- amorphous In-Ga-Zn oxide (In:Ga:Zn = 2:1:3), Zn atom (bonded to 4 O; 3.23 Å from the defect) at interstitial H (charge -1; as a hydroxyl; nearest metals Ga at 2.3 Å, In at 2.7 Å, Zn at 2.7 Å, In at 2.9 Å and In at 3.0 Å): DFT-r2SCAN (remark: such values missed their lab check; a learned potential made the glass; the structure isn't a minimum in HSE06; it may ionize in a larger cell; metals trap two of the electrons, and in HSE06 such forms are almost never as stable as charge +1; the sign means little, as η is near 1) nuclear quadrupole coupling constant C_Q of ⁶⁷Zn 12.3 MHz, η (EFG) 0.92
- reaction of Al(CH3CH(CH2)CH3)2* with RuF5* to form Al(CH3CH(CH2)CH3)2F* and RuF4* on Al-terminated RuAl(100): r²SCAN+rVV10//rev-vdW-DF2 (remark: this method puts whole depositions too far uphill) surface reaction energy ΔE, each adsorbate in its own cell -2.79 eV
- fluorinated anatase TiO2(101), with 10.3 F per nm², reaction TiH2* + F* + H2(g) → TiH3* + HF(g) at a top Ti atom (originally bonded to 4 O and 2 F), 1.16 nm² cell: RPBE//r²SCAN+rVV10 (remark: not checked against measurements; a state may be metastable) ligand-uptake reaction energy 2.34 eV
- amorphous In-Ga-Zn oxide (In:Ga:Zn = 2:3:1), O atom (bonded to 1 In, 2 Ga and 1 Zn; 3.59 Å from the defect) at an O vacancy (charge 0; the missing O was bonded to 1 In, 1 Ga and 1 Zn; nearest metals In at 1.8 Å, Ga at 2.0 Å, Zn at 2.2 Å, In at 3.3 Å and In at 3.5 Å): DFT-r2SCAN (remark: not checked against measurements; a learned potential made the glass; includes a lasting rearrangement of the glass; with the core hole its sign may differ) ΔEB(O 1s, initial state) with respect to the pristine-film O average 0.04 eV, change in the atom's initial-state O 1s binding energy on introducing the defect -0.29 eV
- GaN [P63mc], recoiling Ga atom, wurtzite structure, bonded to 4 N, 192-atom cell at 0 K, kicked about 3° off [10-10], 59° from pointing at a bonded neighbour, on a line that passes 0.6 Å from the N atom 3.7 Å ahead, one trajectory after a recoil of 51.4 eV: r²SCAN molecular dynamics PE at 651.57 fs, referenced to the perfect lattice 22.64 eV
- pristine β-Ga2O3(010), surface O atom (bonded to Ga, and to Zr of the adsorbate; 1.1 Å above the adsorbate-free surface's top heavy atom) beside reacted ZrCl4 (split into Cl3Zr (on Ga and O) and Cl (on Ga)), coverage = 0.73/nm2: r²SCAN ΔSCF on r²SCAN+rVV10 geometries (remark: its lab check passed, but had no case like this; the surface is metastable, as it has a lower form; other products may be lower) O 1s core-level binding energy (CLBE, from the surface's pre-adsorption vacuum level, aligned to one measured peak) 535.67 eV, ΔEB(O 1s) relative to the substrate line -0.67 eV, O 1s BE shift from the substrate line (initial-state part only) -0.46 eV, ΔBE_final(O 1s) vs. substrate peak -0.21 eV
- gas-phase dissociative ionization e⁻ + CoCp(CO)(NMe3) → CoCp(NMe3)⁺ + CO + 2 e⁻: PBE0-D3(BJ)//ωB97X-D3(BJ) (remark: not checked against measurements; a ground state's spin is unsure) thermochemical reaction threshold ΔE(0 K) 6.78 eV
- monoclinic indium gallium zinc oxide [P2/m], missing In atom adjacent to the H interstitial, cation-ordered structure, In site coordinated by 6 O, average distance 2.19 Å, total magnetic moment 1 μB for q = -1 and 0 μB for q = -2: r²SCAN + one-dimensional multiphonon theory with HSE06 coupling (remark: from an extrapolated curve; near or past the s-wave limit, so it only shows fast capture; such values missed their lab check badly, and real capture can be far faster) σp (direct multiphonon, 300 K, q = -2) 1.4e-13 cm²
- amorphous In-Zn oxide (In:Zn = 1:2), Zn atom (bonded to 5 O; 3.85 Å from the defect) at an O vacancy holding one H (charge +1; as H on metal; the missing O was bonded to 3 Zn; nearest metals Zn at 1.7 Å, Zn at 1.8 Å, Zn at 2.7 Å, Zn at 2.9 Å and Zn at 3.2 Å): DFT-r2SCAN (remark: such values missed their lab check; a learned potential made the glass) nuclear quadrupole coupling constant C_Q of ⁶⁷Zn 11.4 MHz, η (EFG) 0.85
- SiO2 glass of ordinary density modelled by the bond-switching method, reaction Si-O + H2 → Si-H + H-O of one molecule with one Si-O bond, for one representative 1.61 Å Si–O bond, attacked Si coordinated by 4 O, leaving O by 2 Si, Si–O–Si angle 146°: rev-vdW-DF2 on r²SCAN+rVV10 geometries (remark: barely checked against measurements; the glass is a bond-switching model; probably about 0.2 eV too low, to judge by coupled cluster on molecules) transition-state energy relative to the gas-phase molecule and pristine glass 2.46 eV, barrier to reaction from the molecule's energetically most favourable state beside the bond 2.33 eV
- amorphous In-Ga oxide (In:Ga = 2:1), O atom (bonded to 4 In; 2.73 Å from the defect) at an O vacancy holding one H (charge +1; as H on metal; the missing O was bonded to 4 In; nearest metals In at 2.1 Å, In at 2.1 Å, In at 2.4 Å, In at 2.5 Å and Ga at 3.4 Å): HSE06 on r²SCAN geometries (remark: such values missed their lab check; a learned potential made the glass) C_Q(¹⁷O) 3.77 MHz
- (CH3)2NNH2 adsorbed on Ru(0001) precovered with 2.0 CH2CHCHCH2 per nm², 1.02 nm² cell: r²SCAN+rVV10//rev-vdW-DF2 (remark: the same calculation in rev-vdW-DF2 missed its lab check on clean surfaces) energy of adsorption (negative = exothermic) -1.35 eV, adsorption energy relative to that on the clean surface (positive = destabilized) 0.72 eV
- amorphous ZrSiO4, one Ar atom, at one cell's bottleneck, in a ring of 3 Zr, 3 Si and 6 O atoms, centred 0.77 Å from the nearest atom of the undisturbed glass, closest contact Ar to O 2.54 Å, at the transition state: r²SCAN+rVV10 (remark: a learned potential made the glass; bonds of the glass change) ω_harm of the guest (highest mode, fixed host) 280 1/cm, rigid-host harmonic frequency ω of guest mode 2 (in descending order of frequency) 220 1/cm
- bare (10-10) surface of wurtzite ZnO, reaction Ti(OiPr)4 → Ti(OiPr)3* + OiPr* (dissociative adsorption), in-plane supercell area 1.34 nm²: ωB97M-V//r²SCAN+rVV10 (remark: not checked against measurements) adsorption energy prior to reaction, negative for binding -3.83 eV, E(product) − E(separated reactants) -2.99 eV, energy of the product at the best site found, relative to the separated reactants -3.71 eV
- Ga vacancy near the interface of coherently strained Al0.25Ga0.75N on GaN(0001), 3.6 Å into GaN from interface 1, Ga-polarity (0001) face of GaN touching Al0.25Ga0.75N, 4 bonds to N: DFT-r2SCAN (remark: one site in one model; a broken-symmetry spin state; the same calculation in HSE06 missed its lab check) effective correlation energy U (negative for negative-U behavior), charge state 0 0.89 eV
- amorphous In-Ga-Zn oxide (In:Ga:Zn = 4:1:1), O atom (bonded to 3 In and 1 Ga at 1.87 to 2.41 Å), defect-free, quenched sample 6: LAK on r²SCAN geometries (remark: such values missed their lab check; a learned potential made the glass) C_Q(¹⁷O) 3.13 MHz
- the reaction Si3H8* → SiH3SiH2* + SiH3* on Ru/Si-terminated CsCl-type RuSi(110) precovered with 3.1 PF3 per nm², 0.97 nm² cell: rev-vdW-DF2 (remark: this method missed its lab check on clean surfaces' barriers; an adsorbate has partly split; the saddle has no imaginary mode on a rigid slab; the barrier may be too low, as DFT didn't follow the whole path) reverse activation barrier from the separately adsorbed products 2.13 eV
- CHF3 adsorbed on hydroxylated bixbyite In2O3(111), with 3.4 bridging OH per nm², coverage 0.56 per nm², intact: r²SCAN+rVV10 surface deformation energy 0.02 eV, deformation energy of the adsorbate 0.01 eV, ΔE_int of the deformed adsorbate and slab -0.54 eV, dispersion component of the adsorption energy from the nonlocal correlation functional -0.16 eV, change in zero-point energy upon adsorption 0.01 eV, highest normal-mode wavenumber of the adsorbate in the harmonic approximation 3148 1/cm
- silicon at the coincidence-lattice interface of molybdenum (110) with the nitrogen-terminated (0001) face of WC-type TaN, solute coverage 1 atom per 1.05 nm², 15:14 coincidence cell, 0.4° rotation, TaN strained 1.4% and -0.7%: DFT-r2SCAN (remark: this method missed its lab check; an idealized interface, with no sites tried inside the TaN; the fracture surfaces are metastable) Rice-Wang strengthening energy per solute atom (positive = strengthening, negative = embrittling), solute remaining on the Mo surface -1.31 eV, work of separation with solute minus that without, per area (solute on the Mo side of the fracture) -0.20 J m-2
- HF-induced splitting of WO2(OH)-OWO2OH (WO3 model cluster) at its W–O bond under aqueous conditions, 2 additional explicit water molecules, 1 M etchant, pathway in which the metal first binds the incoming group: ωB97M-V/SMD//B3LYP-D4 (remark: this method missed its lab check; includes the metal's uptake of water; the metal may hold too few waters; forms with a further bridge, which can be much lower, were left out) complexation free energy at 25 °C (reactant complex minus separated reactants) -11.7 kJ/mol, relative Gibbs energy of TS1 (W-F bond forming and H transfer, 25 °C, separated reactants taken as zero) -5.1 kJ/mol, relative Gibbs energy of intermediate 1 (bond intact, new group other than H2O on the metal center, 25 °C, separated reactants = 0) -43.6 kJ/mol, free energy of the second transition state (2 hydrogen transfers) with respect to the isolated reactants at 25 °C 0.8 kJ/mol, Gibbs free energy of the second intermediate (bond intact, new non-water ligand on the metal) relative to the separated reactants at 25 °C -32.2 kJ/mol, ΔGPC relative to isolated reactants (T = 25 °C) -25.2 kJ/mol
- wurtzite AlN [P63mc], Re on Al's site, net spin 1 μB at charge -1 and 0 μB at charge -2, in a metastable form at charge -1: r²SCAN + one-dimensional multiphonon theory with HSE06 coupling (remark: a lower electronic state was found; such values missed their lab check badly, and real capture can be far faster) direct non-radiative multiphonon capture cross-section for electrons at 300 K, defect initially in charge state -1 1.4e-16 cm²
- monoclinic HfO2 [P21/c], Si on Hf's site next to W on Hf's site, charge -1, spin 1/2, about C1 symmetry, nucleus: O with 1 Si at 1.68 Å and 2 Hf at 2.10 to 2.18 Å, 3.75 Å from the atom with the most spin: r²SCAN on HSE06 geometries (remark: may be spin-contaminated; in a test radical the isotropic part was over 25% off the all-electron value) ¹⁷O A_iso 45.6 MHz, ¹⁷O anisotropic hfi parameter (A∥ − a)/2 8.80 MHz
- aluminum (111) (clean starting surface, added fluorine coverage 4.8 nm⁻²), recoil ejection of AlF from the surface, center-of-mass impulse on AlF along the outward normal, with its Al atom 1.63 Å below the highest atom and 3 Al-F bonds to the substrate, cell area 0.83 nm², T = 0 K: r²SCAN+rVV10 on r²SCAN geometries (remark: the same calculation in r2SCAN missed its lab check on differences between elements' cohesive energies) energy to remove a neutral AlF fragment to infinity without any relaxation 6.99 eV
- NbSi2 [P6222], dissolved Sb, rich limits set by the pure elements or spontaneous vacancies, ignoring other compounds: DFT-r2SCAN (remark: not checked against measurements) equilibrium interstitial diffusion activation energy Q in the Nb-rich limit, measured from its lowest-energy site 6.22 eV, equilibrium interstitial diffusion activation energy Q in the Si-rich limit, measured from its lowest-energy site 5.42 eV
- ordered Hf0.5Zr0.5O2 [Pc], Al on the Zr site adjacent to Y on the Zr site, polar orthorhombic phase, Hf and Zr in alternate (001) planes, charge -1, spin 1/2, about C1 symmetry, nucleus: Hf with 7 O at 2.03 to 2.30 Å, 2.3 Å from the atom with the most spin: DFT-HSE06 (remark: this charge is never the stable one) Voronoi atomic spin population ρ -0.007 electrons, integrated d spin density inside the atomic PAW sphere -0.006 electrons
- 2×1-reconstructed silicon (001) surface passivated with hydrogen, reaction CH3(g) + H* → CH4(g) (abstraction by a radical) at a surface Ge atom next to Ge, A_cell = 2.36 nm²: rev-vdW-DF2//r²SCAN+rVV10 (remark: r2SCAN+rVV10 missed its lab check on barriers) intrinsic activation energy (adsorbed state to transition state) -0.01 eV, energy of the activated complex with the isolated reactants taken as zero -0.16 eV, activation barrier for the reverse reaction, starting from the adsorbed products 1.60 eV, effective activation barrier E_eff (maximum height of any state above any preceding state, desorption included) 0.13 eV
- 4H-SiC [P63mc], Be on Si's site next to P on C's site, 4H polytype, charge +1, on the Si site with 4 C at 1.89 to 1.90 Å and the C site with 4 Si at 1.89 Å, atom: P with 1 Be at 2.13 Å and 3 Si at 2.17 to 2.19 Å, part of the defect: DFT-r2SCAN (remark: the ground state's spin is unsure) net Bader charge on P in the ground state -1.64 e
- zinc-blende GaAs [F-43m], Ga on As's site next to Te on As's site, charge 0, spin 1/2, about Cs symmetry, nucleus: As with 4 Ga at 2.46 to 2.47 Å, 3.99 Å from the atom with the most spin: PBEsol on HSE06 geometries ⁷⁵As nuclear quadrupole coupling constant 17.8 MHz, Voronoi atomic spin population ρ 0.059 electrons
- Ru diffusion in the fcc Ir matrix, away from grain boundaries: DFT-PBEsol (remark: the same calculation in r2SCAN missed its lab check; not relaxed in its magnetic state) activation enthalpy of diffusion, including any defect formation enthalpy 4.90 eV
- gas-phase ligand exchange between Sc(C2H5)Cl2 and Zn(C2H5)2 to form Sc(C2H5)2Cl and Zn(C2H5)Cl: r²SCAN-D4//ωB97X-D3(BJ) (remark: not checked against measurements) ΔH of reaction at 298 K 61.0 kJ/mol
- dissociation of adsorbed SiHI into adsorbed SiI and H on Mo/Si-terminated tetragonal MoSi2(110): optB88-vdW//rev-vdW-DF2 (remark: the same calculation in rev-vdW-DF2 missed its lab check; only an estimate, as no saddle converged; further bonds break past the saddle) activation energy (Ea) relative to the adsorbed reactant state 0.02 eV
- pristine NiAl(110), ordered monolayer of the carboxylic acid C3H6O2 (R-COOH → RCOO* + ½ H2, R = ethyl): rev-vdW-DF2 (remark: not checked against measurements; a small difference, which magnifies errors) reaction energy ΔEr per molecule inserted into the monolayer (from 3.46 to 4.33 molecules/nm², negative if downhill) -1.7 eV